When KRbBr₂F₂ [I4mm] is calculated with PBEsol, the max. Γ phonon freq. (computed cell) is 304.0 cm⁻¹.

When WRu₃ [Pm3̄m] is calculated with r2SCAN+SOC, the D(E) averaged from about 0.2 eV below to about 0.2 eV above EF is 0.844 states/eV per atom, the average electron speed at the Fermi level is 5.073 10⁵ m/s and the total energy with respect to the P63/mmc structure is 39.88 meV atom⁻¹.

When Cs2Sr2AsSb [P4mm] is calculated with r2SCAN, the average ε∞ is 5.474 and the directionally averaged long-wavelength refractive index is 2.340.

When Mg₂NiAg [P4/mmm] is calculated with PBEsol (remark: without LO-TO splitting), the maximum zone-center phonon frequency (no LO-TO splitting) is 285 cm⁻¹.

We ran G0W0+BSE on CClN [Pmmn] (at 6 GPa) and found that its EB of the lowest-lying direct exciton is 2.426 eV, its optical gap (lowest bright exciton) is 7.045 eV and its refractive index at 589 nm including excitonic effects is 1.810.

We ran HSE06 on LaZrN₂I [P2₁/m] (at 2 GPa) (remark: without LO-TO splitting) and found that its maximum zone-center phonon frequency (no LO-TO splitting) is 691 cm⁻¹.

When Ti3Sb [Pm-3m] is calculated with HSE06, the theoretical bandgap is 0.0 eV. Experimentally, Ti3Sb (phase not stated) has a band gap of 0 eV (a metal, no gap).

When HfTa3Rh4 [Cm] is calculated with PBEsol, the D(E) averaged from about 0.2 eV below to about 0.2 eV above EF is 0.780 states/eV per atom.

We ran SevenNet-0 (machine-learned potential) on WNi₂ [Immm] (+2% biaxial strain in the (001) plane, other dimensions held) and found that its E_strain is 18.94 meV atom⁻¹ and its mean in-plane stress (negative in compression) is 11.75 GPa.

When ordered AgI₀.₅Cl₀.₅ [P4/mmm] is calculated with r2SCAN, the density is 6.209 g/cm3, the mean NN distance is 2.874 Å, the mean Cl–neighbor distance (6 nearest neighbors) is 2.935 Å and the mean I–neighbor distance (6 nearest neighbors) is 2.935 Å.

We ran vdW-DF-cx on CuCNTe [R3m] and found that its average volume per atom is 24 Å³ per atom.

When Ti₃SiC [Pm3̄m] (on the lattice of Ti3GaC) is calculated with HSE06, the lowest zone-center optical phonon frequency (negative if imaginary) is 41.18 cm⁻¹.

When ordered LaP₀.₅As₀.₅ [R3̄m] is calculated with PBEsol (remark: without LO-TO splitting), the maximum zone-center phonon frequency (no LO-TO splitting) is 231 cm⁻¹.

When Li₃NbSe₂Te₂ [Cmm2] is calculated with PBEsol, the E_form is -0.8 eV/atom.

When HfZrTiTeSe5 [P1] is calculated with r2SCAN+D3(BJ), the density is 6.119 g/cm3, the mean NN distance is 2.620 Å, the unit-cell edge length a is 6.466 Å, the b lattice parameter is 6.468 Å, the c-axis length is 7.299 Å and the average distance from the Se site to its 3 nearest neighbors is 2.638 Å.

When Sc₂HfTe₄ [Cmmm] is calculated with HSE06, the D(E) averaged from about 0.2 eV below to about 0.2 eV above EF is 0.432 states/eV per atom.

We ran HSE06 on KRbCrH5 [Pmmm] (remark: not the ground state) and found that its density is 2.199 g/cm3, its mean NN distance is 2.028 Å, its unit-cell edge length a is 3.630 Å, its b lattice parameter is 5.979 Å, its c-axis length is 6.318 Å and its mean Rb–neighbor distance (10 nearest neighbors) is 2.973 Å.

When rhombohedral BiFeO3 [R3c] (-2% biaxial strain in the (0001) plane) is calculated with PBEsol, the magnetic moment per atom is 0.0 μB per atom. Experimentally, BiFeO3 (perovskite) has a saturation moment per atom of 0.01 μB (in a saturating field, 5 K, weak ferromagnetism of canted antiferromagnet, epitaxial film, SQUID magnetometry).

We ran HSE06 on Na2PdH4 [I4/mmm] and found that its theoretical minimum direct energy gap is 3.484 eV.

When BaInSnH [P3m1] is calculated with HSE06, the theoretical bandgap is 0.9 eV.

When MnPSe [Pmn2₁] is calculated with LDA (remark: doubtful: the gap is so narrow that the bands may be inverted), the CBM effective mass is 0.65 mₑ.

When MoCo₅ [Cmmm] (on the lattice of MoPd5) is calculated with HSE06 (remark: doubtful: the cell isn't fully relaxed), the D(E) averaged from about 0.2 eV below to about 0.2 eV above EF is 0.397 states/eV per atom, the spin polarisation in the vicinity of the Fermi level is -27.16 % and the largest local spin magnetic moment μ_spin is 2.345 μ_B.

We ran r2SCAN on Al3P2As [I-4m2] (at 1 GPa) and found that its unit-cell edge length a is 3.903 Å, its c-axis length is 16.55 Å, its density is 2.870 g/cm3, its mean NN distance is 2.380 Å, its minimum first-shell coordination distance d_min of Al is 2.371 Å and its longest Al bond length in the first coordination shell is 2.427 Å.

When WAl [P4/mmm] is calculated with AM05, the lowest zone-center optical phonon frequency (negative if imaginary) is 196.5 cm⁻¹.

We ran PET-MAD-S 1.6 (machine-learned potential) on Na₂CdSiS₃Te [Cm] and found that its G_VRH is 12.41 GPa, its Hill-averaged Young's modulus is 33.13 GPa, its ν_VRH is 0.335, its longitudinal acoustic velocity (polycrystalline average) is 3.851 km/s, its transverse acoustic velocity vT in polycrystalline form is 1.919 km/s and its Debye temperature derived from elastic moduli is 218.4 K.

When Zr₄C₂SSe [P6̄m2] is calculated with HSE06, the average volume per atom is 16 Å³ per atom.

When wurtzite MgSe [P63mc] is calculated with r2SCAN, the lowest zone-center optical phonon frequency (negative if imaginary) is 60.66 cm⁻¹, the isotropic average of the lattice thermal conductivity tensor at 300 K is 25.36 W/mK, the lattice thermal conductivity perpendicular to the c axis at 300 K is 24.21 W/mK, the lattice contribution to the c-axis thermal conductivity at 300 K is 27.66 W/mK and the orientation-averaged phonon thermal conductivity at 300 K for isotopically pure material is 28.07 W/mK.

When Mg₃Zn₃S₂Se₂Te₂ [P1] is calculated with r2SCAN+D4 (remark: doubtful), the harmonic average of the effective mass of holes over crystal directions is 0.594 mₑ.

We ran PBEsol on L21 Zr₂TiAl and found that its average volume per atom is 19 Å³ per atom.

When TiWS₂Te₂ [P6̄m2] is calculated with r2SCAN+rVV10, the unit-cell edge length a is 3.438 Å, the c-axis length is 13.08 Å, the density is 6.835 g/cm3, the mean NN distance is 2.592 Å, the minimum first-shell coordination distance d_min of Te is 2.711 Å and the longest Te bond length in the first coordination shell is 2.711 Å.

When Ba₂SrLa₃Ca₆ [I4mm] is calculated with optB86b-vdW, the D(E) averaged from about 0.4 eV below to about 0.4 eV above EF is 1.585 states/eV per atom.

We ran PBEsol on LiSbTe₂ [P4mm] (remark: without LO-TO splitting) and found that its maximum zone-center phonon frequency (no LO-TO splitting) is 191 cm⁻¹.